Computed values

When carbon at an interstitial site in Si-I (spin state with total moment 0 μB for defect charge 0 and 1 μB for defect charge -1) is calculated with DFT-r2SCAN (remark: such values missed their lab check), the lattice relaxation energy in charge state 0, starting from the relaxed structure of charge state -1 is 0.15 eV, the Huang–Rhys factor on the q = 0 potential energy surface, starting from the q = -1 structure is 6.7, the effective mode energy in charge state 0, one-dimensional 0/-1 configuration coordinate is 22 meV, the lattice relaxation energy in charge state -1, starting from the relaxed structure of charge state 0 is 0.05 eV, the Huang–Rhys factor on the q = -1 potential energy surface, starting from the q = 0 structure is 2.9 and the effective mode energy in charge state -1, one-dimensional 0/-1 configuration coordinate is 19 meV. When hydrogen at an interstitial site complexed with a substitutional tungsten impurity at the hafnium site in HfZrO4 [Pc] (net spin moment: 1 μB for charge -2, 0 μB for charge -3, metastable defect configuration for charge -3) is calculated with HISS (remark: such values missed their lab check), the lattice relaxation energy in charge state -2, starting from the relaxed structure of charge state -3 is 0.87 eV, the Huang–Rhys factor on the q = -2 potential energy surface, starting from the q = -3 structure is 24, the effective mode energy in charge state -2, one-dimensional -2/-3 configuration coordinate is 28 meV, the lattice relaxation energy in charge state -3, starting from the relaxed structure of charge state -2 is 0.79 eV, the Huang–Rhys factor on the q = -3 potential energy surface, starting from the q = -2 structure is 22 and the effective mode energy in charge state -3, one-dimensional -2/-3 configuration coordinate is 27 meV.